Computed values

Within PET-MAD-S 1.6 (machine-learned potential), PtRaBr6 (R-3m, rhombohedral) is found to have a bulk modulus of 21 GPa. Ni2TiGe (P63/mmc, hexagonal) was studied in DFT-PBEsol (remark: without LO-TO splitting), where its top optical phonon equals 285 cm-1. Within DFT-r2SCAN, cubic Zr2C is found to have a volume of 17.5 Å³/atom. BiCuNa2 (Cmcm, orthorhombic) was studied in DFT-HSE06, where its volume equals 26.1 Å³/atom. Within DFT-PBEsol, Al7Ru (Cmmm, orthorhombic) (remark: without LO-TO splitting) is found to have a top optical phonon of 372 cm-1. Within DFT-r2SCAN, HfLu2MgO6 (R-3, rhombohedral) is found to have an elastic constant C33 of 144.9 GPa, an elastic constant C44 of 51.96 GPa, a Poisson's ratio (Hill average) of 0.249, a longitudinal speed of sound in a polycrystal of 5.157 km/s, a transverse speed of sound in a polycrystal of 2.982 km/s and an elastic Debye temperature of 425.9 K. Within DFT-PBEsol, β-Ge3N4 is found to have a computed band gap of 2.09 eV. Within MEAM (force field), Pt8Co (I4/mmm, tetragonal) (+0.75% biaxial strain in the (001) plane) is found to have a volume of 14.8 Å³/atom. Within DFT-PBEsol, Mo2LaSi2N (I4/mmm, tetragonal) is found to have a volume of 16.6 Å³/atom. ordered Hf1.75Ti0.25N (Imm2, orthorhombic) was studied in r²SCAN+SOC, where its volume equals 15.0 Å³/atom. Within N12-SX, beta1-Cu3Al (Fm-3m) is found to have a computed band gap of 0.00 eV. ordered Si2.5Ge1.5C (R3m, rhombohedral) was studied in MACE-MPA-0 (machine-learned potential) (remark: without LO-TO splitting), where its top optical phonon equals 678 cm-1.